Calculated properties

| Compound | Symmetry | Theory | Result |
|---|---|---|---|
| La2Pd3CuSb4 | P-4m2 | r2SCAN meta-GGA | states at the Fermi level per eV per atom of its element (La 5d) 0.43; states at the Fermi level per eV per atom of its element (La 4f) 0.11; states at the Fermi level per eV per atom of its element (Pd 4d) 0.21; states at the Fermi level per eV per atom of its element (Cu 3d) 0.088; states at the Fermi level per eV per atom of its element (Sb 5s) 0.030; states at the Fermi level per eV per atom of its element (Sb 5p) 0.29 |
| triclinic V3Mo(PO4)6 | P1 | r2SCAN+U | elastic constant (C11) 132 GPa; elastic constant (C12) 18.0 GPa; elastic constant (C13) 45.6 GPa; elastic constant (C22) 128 GPa; elastic constant (C23) 44.0 GPa; elastic constant (C33) 86.6 GPa |
| trigonal CsLi2AcBi2 | P-3m1 | HSE06 hybrid DFT | calculated least direct gap 1.22 eV; calculated band gap with spin-orbit coupling 0.51 eV; calculated least direct gap with spin-orbit coupling 0.58 eV |
| tetragonal Hf12In3Al | P4/mmm | r2SCAN meta-GGA | states at the Fermi level per eV per atom of its element (Hf 5d) 0.80; states at the Fermi level per eV per atom of its element (In 5s) 0.019; states at the Fermi level per eV per atom of its element (In 5p) 0.23; states at the Fermi level per eV per atom of its element (Al 3p) 0.24 |
| monoclinic C12H24AgI3S6 | C2/m | r2SCAN+rVV10 | nearest neighbours (C–H) 1.09 Å; nearest neighbours (C–S) 1.81 Å; nearest neighbours (Ag–S) 2.72 Å; nearest neighbours (I–I) 2.93 Å |
| monoclinic RbHB2P2O9 | P2_1/c | r2SCAN shifted to the HSE06 gap | onset of direct absorption at 1 per μm 8.86 eV; calculated onset above band gap 1.08 eV; onset of direct absorption at 10 per μm 9.80 eV; direct absorption at 589 nm 0.00 per μm; efficiency of an ideal solar cell 0.5 μm thick by direct absorption 0.0 % |
| monoclinic BiMnGeO5 | C2/c | r2SCAN+U | hole mass (along b) 5.2 m_e; hole mass (at 17° from the normal to the ab plane) 6.8 m_e; hole mass (at 17° from a) 14 m_e |
| wurtz-kesterite Ag2ZnSiS4 | - | r2SCAN meta-GGA | hole mass (along b) 0.93 m_e; hole mass (at 2° from the normal to the ab plane) 1.1 m_e; hole mass (at 2° from a) 1.6 m_e |